[GGA-PBE] Fe-Co-Mn compound Fe3Co2Mn (Cmmm): average volume per atom = 11 Å³ per atom